MgY₂Se₄ (Fd-3m)
functional: r2SCAN
ionisation energy of a hydrogen-like donor: 43.2 meV
orbit radius of a donor electron in the hydrogenic model: 13.6 Å
static permittivity ε_s in the screened Coulomb potential of a point charge: 12.3

TaHf₂Mg₂LiN₆ (Fddd)
functional: PBEsol
ionisation energy of a hydrogen-like donor: 0.4 meV
orbit radius of a donor electron in the hydrogenic model: 155.4 Å
static permittivity ε_s in the screened Coulomb potential of a point charge: 108.7

ZnLi₂GeO₄ (Pc)
functional: r2SCAN
ionisation energy of a hydrogen-like donor: 173.11 meV
orbit radius of a donor electron in the hydrogenic model: 6.4 Å
static permittivity ε_s in the screened Coulomb potential of a point charge: 6.6

Ga₂BeGeAs₄ (I-42m)
functional: r2SCAN+rVV10
ionisation energy of a hydrogen-like donor: 18.4 meV
orbit radius of a donor electron in the hydrogenic model: 30.7 Å
static permittivity ε_s in the screened Coulomb potential of a point charge: 12.7

NdRbO₂ (R-3m)
functional: r2SCAN
ionisation energy of a hydrogen-like donor: 55.56 meV
orbit radius of a donor electron in the hydrogenic model: 8.0 Å
static permittivity ε_s in the screened Coulomb potential of a point charge: 16.4

kesterite ZnCu₂GeS₄
functional: r2SCAN
ionisation energy of a hydrogen-like donor: 24.6 meV
orbit radius of a donor electron in the hydrogenic model: 28.2 Å
static permittivity ε_s in the screened Coulomb potential of a point charge: 10.4

HgAg₂SiS₄ (I-42m)
functional: r2SCAN
ionisation energy of a hydrogen-like donor: 18.1 meV
orbit radius of a donor electron in the hydrogenic model: 31.1 Å
static permittivity ε_s in the screened Coulomb potential of a point charge: 13.0

chalcopyrite GaCuS₂ (I-42d)
functional: r2SCAN
ionisation energy of a hydrogen-like donor: 26.0 meV
orbit radius of a donor electron in the hydrogenic model: 28.3 Å
static permittivity ε_s in the screened Coulomb potential of a point charge: 9.8

NaSr7O7F (P213)
functional: PBEsol
ionisation energy of a hydrogen-like donor: 29.52 meV
orbit radius of a donor electron in the hydrogenic model: 14.7 Å
static permittivity ε_s in the screened Coulomb potential of a point charge: 16.3

Mg₂Ca₂SeS₃ (P2/c)
functional: r2SCAN
ionisation energy of a hydrogen-like donor: 44.0 meV
orbit radius of a donor electron in the hydrogenic model: 10.6 Å
static permittivity ε_s in the screened Coulomb potential of a point charge: 15.5

InLaLi₂Se₄ (I-42m)
functional: r2SCAN
ionisation energy of a hydrogen-like donor: 48.4 meV
orbit radius of a donor electron in the hydrogenic model: 7.3 Å
static permittivity ε_s in the screened Coulomb potential of a point charge: 20.8

AlHgMgCuTe₄ (I-4)
functional: r2SCAN
ionisation energy of a hydrogen-like donor: 13.6 meV
orbit radius of a donor electron in the hydrogenic model: 44.6 Å
static permittivity ε_s in the screened Coulomb potential of a point charge: 11.9

Ta₂SnIn₂Rb₄O₁₂ (P-3m1)
functional: r2SCAN
ionisation energy of a hydrogen-like donor: 24.0 meV
orbit radius of a donor electron in the hydrogenic model: 15.9 Å
static permittivity ε_s in the screened Coulomb potential of a point charge: 18.6

Ag2HgGeSe2S2 (Pc)
functional: r2SCAN
ionisation energy of a hydrogen-like donor: 6.7 meV
orbit radius of a donor electron in the hydrogenic model: 75.1 Å
static permittivity ε_s in the screened Coulomb potential of a point charge: 14.3

MgBaSe₂ (Pnma)
functional: r2SCAN
ionisation energy of a hydrogen-like donor: 78.02 meV
orbit radius of a donor electron in the hydrogenic model: 8.6 Å
static permittivity ε_s in the screened Coulomb potential of a point charge: 11.2

MgCa₂Te₃ (P6₃/mcm)
functional: r2SCAN+rVV10
ionisation energy of a hydrogen-like donor: 33.7 meV
orbit radius of a donor electron in the hydrogenic model: 15.6 Å
static permittivity ε_s in the screened Coulomb potential of a point charge: 13.7

Al₅Ga₄Sb₉ (I-4m2)
functional: r2SCAN+rVV10
ionisation energy of a hydrogen-like donor: 11.5 meV
orbit radius of a donor electron in the hydrogenic model: 47.2 Å
static permittivity ε_s in the screened Coulomb potential of a point charge: 13.3

GaIn₂N₃ (Cmc2₁)
functional: r2SCAN
ionisation energy of a hydrogen-like donor: 7.2 meV
orbit radius of a donor electron in the hydrogenic model: 81.0 Å
static permittivity ε_s in the screened Coulomb potential of a point charge: 12.5

ScCuBaS₃ (Cmcm)
functional: r2SCAN
ionisation energy of a hydrogen-like donor: 46.8 meV
orbit radius of a donor electron in the hydrogenic model: 8.9 Å
static permittivity ε_s in the screened Coulomb potential of a point charge: 17.3

Pb₃GeO₅ (Pmc2₁)
functional: r2SCAN
ionisation energy of a hydrogen-like donor: 13.4 meV
orbit radius of a donor electron in the hydrogenic model: 24.5 Å
static permittivity ε_s in the screened Coulomb potential of a point charge: 22.0

TaMg₂N₃ (Cmcm)
functional: r2SCAN
ionisation energy of a hydrogen-like donor: 45.9 meV
orbit radius of a donor electron in the hydrogenic model: 7.4 Å
static permittivity ε_s in the screened Coulomb potential of a point charge: 22.7

InNaSe₂ (R-3m)
functional: r2SCAN+rVV10
ionisation energy of a hydrogen-like donor: 28.2 meV
orbit radius of a donor electron in the hydrogenic model: 17.1 Å
static permittivity ε_s in the screened Coulomb potential of a point charge: 14.9

ThSiS4 (P21/c)
functional: PBEsol
ionisation energy of a hydrogen-like donor: 85.1 meV
orbit radius of a donor electron in the hydrogenic model: 5.2 Å
static permittivity ε_s in the screened Coulomb potential of a point charge: 16.9

chalcopyrite CdSiAs₂
functional: r2SCAN
ionisation energy of a hydrogen-like donor: 5.6 meV
orbit radius of a donor electron in the hydrogenic model: 93.4 Å
static permittivity ε_s in the screened Coulomb potential of a point charge: 13.8